Simulation summary

DFT (r2SCAN) predicts that wurtzite ZnO with Cd on 8.33% of the cation sites ((0001) film at -2% biaxial strain, one quasi-random Zn44Cd4O48 cell, single domain) (remark: not checked against measurements) has an e33 piezoelectric coefficient of 1.06 C/m², an e31 piezoelectric coefficient of -0.79 C/m², an e15 piezoelectric coefficient of -0.59 C/m² and an e<sub>31</sub>,f of -1.31 C/m².
DFT (LDA) gives polar orthorhombic (Pca21) HfO2 with Al on 6.25% of the cation sites and Mo on 3.12% of the cation sites (stress-free, one quasi-random Hf29Al2MoO64 cell, single domain, axis 1 the long one and 3 along the polarization as counted from fluorite) (remark: not checked against measurements) an e33 piezoelectric coefficient of -1.71 C/m², an e31 piezoelectric coefficient of -2.00 C/m², an e32 piezoelectric coefficient of -1.66 C/m², an e15 piezoelectric coefficient of -0.32 C/m² and an e24 piezoelectric coefficient of 0.78 C/m².
DFT (r2SCAN) gives polar orthorhombic (Pca21) Hf0.75Zr0.25O2 with Gd on 12.5% of the cation sites and compensating vacancies on 3.12% of the O sites (stress-free, one quasi-random Hf21Zr7Gd4O62 cell, single domain, axis 1 the long one and 3 along the polarization as counted from fluorite) (remark: not checked against measurements) an e33 piezoelectric coefficient of -0.73 C/m², an e31 piezoelectric coefficient of -0.59 C/m², an e32 piezoelectric coefficient of -1.09 C/m², an e15 piezoelectric coefficient of 0.10 C/m² and an e24 piezoelectric coefficient of 0.65 C/m².
DFT (LDA) gives polar orthorhombic (Pca21) ZrO2 with Ba on 3.12% of the cation sites and Mo on 3.12% of the cation sites (stress-free, one quasi-random Zr30BaMoO64 cell, single domain, axis 1 the long one and 3 along the polarization as counted from fluorite) (remark: not checked against measurements) an e33 piezoelectric coefficient of -2.16 C/m², an e31 piezoelectric coefficient of -1.94 C/m², an e32 piezoelectric coefficient of -1.77 C/m², an e15 piezoelectric coefficient of -0.20 C/m² and an e24 piezoelectric coefficient of 0.90 C/m².
r2SCAN+rVV10 gives wz-GaN:Ca,Si with 8.33% Ca and 8.33% Si as percentages of all cation sites ((0001) film, 0% biaxial strain, one Ga<sub>40</sub>Ca<sub>4</sub>Si<sub>4</sub>N<sub>48</sub> SQS, single-domain) (remark: not checked against measurements) an e33 piezoelectric coefficient of 0.80 C/m², an e31 piezoelectric coefficient of -0.40 C/m², an e15 piezoelectric coefficient of -0.35 C/m² and an e<sub>31</sub>,f of -0.65 C/m².
DFT (r2SCAN) gives wurtzite ZnO with Ce on 2.08% of the cation sites and compensating vacancies on 2.08% of the cation sites (stress-free, one quasi-random Zn46CeO48 cell, single domain) (remark: not checked against measurements) an e33 piezoelectric coefficient of 1.31 C/m², an e31 piezoelectric coefficient of -0.49 C/m², an e15 piezoelectric coefficient of -0.38 C/m² and an e<sub>31</sub>,f of -1.12 C/m².
DFT (r2SCAN) gives polar orthorhombic (Pca21) Hf<sub>0.5</sub>Zr<sub>0.5</sub>O<sub>2</sub> with Y on 3.12% of the cation sites and P on 3.12% of the cation sites (cell and ions relaxed to zero stress, single Hf<sub>15</sub>Zr<sub>15</sub>YPO<sub>64</sub> SQS cell, single-domain state, 1 along the long axis, 3 along P measured from the fluorite phase) (remark: not checked against measurements) an e33 piezoelectric coefficient of -1.22 C/m², an e31 piezoelectric coefficient of -1.92 C/m², an e32 piezoelectric coefficient of -1.60 C/m², an e15 piezoelectric coefficient of -0.24 C/m² and an e24 piezoelectric coefficient of 0.65 C/m².
DFT (LDA) gives wz-AlN:Be,Ti with 4.17% Be and 4.17% Ti as percentages of all cation sites (fully relaxed, single Al<sub>44</sub>Be<sub>2</sub>Ti<sub>2</sub>N<sub>48</sub> SQS, single domain) (remark: not checked against measurements) an e33 piezoelectric coefficient of 1.72 C/m², an e31 piezoelectric coefficient of -0.62 C/m², an e15 piezoelectric coefficient of -0.31 C/m² and an e<sub>31</sub>,f of -1.20 C/m².
DFT (r2SCAN) predicts that polar orthorhombic (Pca21) HfO<sub>2</sub> with Ba on 6.25% of the cation sites and Nb on 12.5% of the cation sites (cell and ions relaxed to zero stress, single Hf<sub>26</sub>Nb<sub>4</sub>Ba<sub>2</sub>O<sub>64</sub> SQS cell, single-domain state, 1 along the long axis, 3 along P measured from the fluorite phase) (remark: not checked against measurements) has an e33 piezoelectric coefficient of -1.54 C/m², an e31 piezoelectric coefficient of -2.94 C/m², an e32 piezoelectric coefficient of -2.32 C/m², an e15 piezoelectric coefficient of -0.49 C/m² and an e24 piezoelectric coefficient of 0.49 C/m².
hybrid DFT (HSE06) predicts that HfO<sub>2</sub> (polar orthorhombic, No. 29) doped with Y on 3.12% of cation sites and F on 1.56% of anion sites (cell and ions relaxed to zero stress, single Hf<sub>31</sub>YO<sub>63</sub>F SQS cell, single-domain state, 1 along the long axis, 3 along P measured from the fluorite phase) (remark: not checked against measurements) has an e33 piezoelectric coefficient of -1.27 C/m², an e31 piezoelectric coefficient of -1.82 C/m², an e32 piezoelectric coefficient of -1.39 C/m², an e15 piezoelectric coefficient of -0.31 C/m² and an e24 piezoelectric coefficient of 0.53 C/m².
r2SCAN+rVV10 predicts that polar orthorhombic (Pca21) Hf0.75Zr0.25O2 with Si on 6.25% of the cation sites (stress-free, one quasi-random Hf23Zr7Si2O64 cell, single domain, axis 1 the long one and 3 along the polarization as counted from fluorite) (remark: not checked against measurements) has an e33 piezoelectric coefficient of -2.10 C/m², an e31 piezoelectric coefficient of -2.48 C/m², an e32 piezoelectric coefficient of -1.63 C/m², an e15 piezoelectric coefficient of -0.57 C/m² and an e24 piezoelectric coefficient of 0.77 C/m².
r2SCAN+rVV10 predicts that Ag-substituted polar orthorhombic Hf<sub>0.5</sub>Zr<sub>0.5</sub>O<sub>2</sub> with Ag on 6.25% of cation sites and 4.69% of the O sites vacant to compensate it (cell and ions relaxed to zero stress, single Hf<sub>15</sub>Zr<sub>15</sub>Ag<sub>2</sub>O<sub>61</sub> SQS cell, single-domain state, 1 along the long axis, 3 along P measured from the fluorite phase) (remark: not checked against measurements; functionals disagree widely) has an e33 piezoelectric coefficient of -0.53 C/m².
DFT (PBEsol) predicts that polar orthorhombic (Pca21) ZrO2 with Al on 6.25% of the cation sites and compensating vacancies on 1.56% of the O sites, with the dopants filling adjacent cation planes in turn, normal to the polar phase's c axis (stress-free, Zr30Al2O63 cell, single domain, axis 1 the long one and 3 along the polarization as counted from fluorite) (remark: not checked against measurements) has an e33 piezoelectric coefficient of -1.41 C/m², an e31 piezoelectric coefficient of -1.68 C/m², an e32 piezoelectric coefficient of -1.63 C/m², an e15 piezoelectric coefficient of -0.25 C/m² and an e24 piezoelectric coefficient of 0.76 C/m².
r2SCAN+rVV10 gives wurtzite Zn<sub>0.67</sub>Mg<sub>0.33</sub>O with 16.7% Sr on the cation sublattice (fully relaxed, single Zn<sub>24</sub>Mg<sub>16</sub>Sr<sub>8</sub>O<sub>48</sub> SQS, single domain) (remark: not checked against measurements) an e33 piezoelectric coefficient of 1.44 C/m², an e31 piezoelectric coefficient of -0.60 C/m², an e15 piezoelectric coefficient of -0.56 C/m² and an e<sub>31</sub>,f of -1.43 C/m².